Simulation summary

r2SCAN+rVV10 gives Ba3Sc4O9 (space group R-3) a mh* (harmonic average over directions) of 1.356 m_0. DFT-LDA gives MgZrIrIn (space group F-43m, cubic) a mh* (harmonic average over directions) of 0.558 m_0, an isotropic shear modulus μ (Hill approximation) of 54.67 GPa, a polycrystalline Young's modulus (Hill) of 146.4 GPa, an elastic stiffness constant C11 of 179.1 GPa and an elastic stiffness constant C12 of 137.8 GPa. DFT (PBEsol) gives FrCdCl3 (space group P63/mmc) (remark: doubtful) a mh* (harmonic average over directions) of 1.335 m_0. mTASK gives LiAgAl2Se4 (space group I-42m, tetragonal) (remark: doubtful) a mh* (harmonic average over directions) of 1.017 m_0. SG4 predicts that Cd4MgS4Se (space group R3m) has a mh* (harmonic average over directions) of 0.363 m_0. TASK predicts that CsTaOCl4 (space group C2, monoclinic) (remark: doubtful) has a mh* (harmonic average over directions) of 2.274 m_0. revTPSS gives BiAsTe2S (space group P2/m, monoclinic) (remark: doubtful: the gap is so narrow that the bands may be inverted) a mh* (harmonic average over directions) of 0.262 m_0. DFT-LDA predicts that AgZn2AlSe4 (space group I-42m, tetragonal) has a mh* (harmonic average over directions) of 0.270 m_0. DFT (PBEsol) predicts that CaZnO2 (space group R-3m) has a mh* (harmonic average over directions) of 1.250 m_0, an elastic stiffness constant C11 of 103.3 GPa, an elastic stiffness constant C12 of 39.84 GPa, an elastic stiffness constant C13 of 57.32 GPa and an elastic stiffness constant C33 of 255.8 GPa. r2SCAN meta-GGA gives Ba4CaTe5 (space group I4/mmm, tetragonal) a mh* (harmonic average over directions) of 0.446 m_0. r2SCAN meta-GGA gives In2Al3As3Sb2 (space group Imm2, orthorhombic) a mh* (harmonic average over directions) of 0.172 m_0. DFT-LDA predicts that MgBePb2P4 (space group I-4, tetragonal) (remark: doubtful: the gap is so narrow that the bands may be inverted) has a mh* (harmonic average over directions) of 0.106 m_0. DFT (PBEsol) predicts that KInH2F4 (space group I422) has a mh* (harmonic average over directions) of 0.887 m_0. BEEF-vdW predicts that CaTl2SnSe4 (space group I-42m, tetragonal) has a mh* (harmonic average over directions) of 0.535 m_0, an elastic stiffness constant C11 of 33.82 GPa, an elastic stiffness constant C12 of 9.31 GPa, an elastic stiffness constant C13 of 12.78 GPa and an elastic stiffness constant C33 of 58.45 GPa. HLE16 predicts that InGa4P2Sb3 (space group I-4m2) (remark: doubtful: the gap is so narrow that the bands may be inverted) has a mh* (harmonic average over directions) of 0.064 m_0. GAM predicts that Ca2LaTaSe6 (space group R-3) has a mh* (harmonic average over directions) of 0.424 m_0, an isotropic shear modulus μ (Hill approximation) of 22.58 GPa, a polycrystalline Young's modulus (Hill) of 58.08 GPa, an elastic stiffness constant C11 of 74.14 GPa and an elastic stiffness constant C12 of 30.04 GPa. optB88-vdW predicts that MgY2O4 (space group Cmce, orthorhombic) (remark: doubtful) has a mh* (harmonic average over directions) of 1.800 m_0. MS0 gives Sr2GeSe3 (space group P-3m1, trigonal) (remark: doubtful) a mh* (harmonic average over directions) of 1.074 m_0. r2SCAN meta-GGA predicts that Tl2Na2TiTe4 (space group C222) has a mh* (harmonic average over directions) of 1.170 m_0. HSE03 predicts that KRbCl2F2 (space group Cmcm) (remark: doubtful) has a mh* (harmonic average over directions) of 3.419 m_0. DFT-LDA predicts that AgIn2AlF6 (space group Fm-3m, cubic) (remark: doubtful) has a mh* (harmonic average over directions) of 5.001 m_0. mBEEF gives CsVOCl4 (space group C2, monoclinic) (remark: doubtful) a mh* (harmonic average over directions) of 4.288 m_0. AK13 gives MgSbS2I (space group C2/m, monoclinic) a mh* (harmonic average over directions) of 0.992 m_0. BEEF-vdW predicts that CsKPdCl4 (space group Pmmm) (remark: doubtful) has a mh* (harmonic average over directions) of 4.140 m_0. TM predicts that CsScS2 (space group P63/mmc) has a mh* (harmonic average over directions) of 0.633 m_0. r2SCAN+D4 gives C2BiO3 (space group C2/m, monoclinic) a mh* (harmonic average over directions) of 0.696 m_0. r2SCAN meta-GGA predicts that Pb6S5Te (space group C2/m, monoclinic) (remark: doubtful) has a mh* (harmonic average over directions) of 0.148 m_0. SCAN+rVV10 gives lithium aluminum telluride (space group P-3m1, trigonal) a mh* (harmonic average over directions) of 0.344 m_0. vdW-DF-C09 predicts that BaSrCdMoO6 (space group F-43m, cubic) (remark: doubtful) has a mh* (harmonic average over directions) of 0.653 m_0. DFT (PBEsol) gives Sc2YAlO6 (space group R-3, rhombohedral) (remark: doubtful) a mh* (harmonic average over directions) of 1.445 m_0. DFT-LDA predicts that AlGaPSb (space group Pmc2_1, orthorhombic) (remark: doubtful: the gap is so narrow that the bands may be inverted) has a mh* (harmonic average over directions) of 0.195 m_0. r2SCAN meta-GGA gives InGaS3 (space group P6_3/mmc, hexagonal) a mh* (harmonic average over directions) of 0.122 m_0.